First-principles data

HSE06 hybrid DFT predicts that S on N's site in Si2ON2 in Cmc21 (remark: a further charge may be stable; this method missed its lab check) has a q_max (stable charge states) of 1 e and a minimum stable charge state of -3 e.

HSE06 hybrid DFT gives substitutional F on the O site in hafnon (HfSiO4) (ground-state configuration in each charge state) (remark: a doubtful state; not checked against measurements) a hydrostatic strain-induced shift in formation energy for charge state q = -1 at ΔV/V = -1.5%, with EF at the valence band maximum of 102 meV, a hydrostatic strain-induced shift in formation energy for charge state q = -1 at ΔV/V = +1.5%, with EF at the valence band maximum of -113 meV, an E_form(ε_biax = -2%) − E_form(ε_biax = 0), (001) plane, q = -1, EF = EV of -6 meV, an E_form(ε_biax = +2%) − E_form(ε_biax = 0), (001) plane, q = -1, EF = EV of -21 meV, a strain-induced shift in formation energy for the lowest-energy defect orientation, uniaxial stress along [100], -1% strain, q = -1, EF = E_VBM of -17 meV and a strain-induced shift in formation energy for the lowest-energy defect orientation, uniaxial stress along [100], +1% strain, q = -1, EF = E_VBM of -23 meV.

r2SCAN meta-GGA predicts that Ga substituting for Ge at the Lomer dislocation in Ge in Fd-3m, No. 227 (Burgers vector 1/2⟨110⟩, line along ⟨110⟩, glide plane (001), core structure: 5/7 ring, one defect per 16.1 Å of line) (remark: this method missed its lab check in Si; the clean dislocation would itself be charged; the crystal between the cell's cores is strongly sheared) has a binding energy to the dislocation in charge state -1 (positive = attractive) of 0.46 eV.

scalar-relativistic CCSD(T) predicts that an isolated pair of neutral S and Sc atoms (lowest electronic state found, relative to the separate atoms) (remark: not checked against measurements) has an energy relative to the separated atoms at R = 0.15 Å of 11587.7 eV, an energy relative to the separated atoms at R = 0.2 Å of 6647.4 eV, an energy relative to the separated atoms at R = 0.25 Å of 4244.8 eV, an energy relative to the separated atoms at R = 0.3 Å of 2890.4 eV, an energy relative to the separated atoms at R = 0.35 Å of 1978.0 eV and an energy relative to the separated atoms at R = 0.4 Å of 1396.3 eV.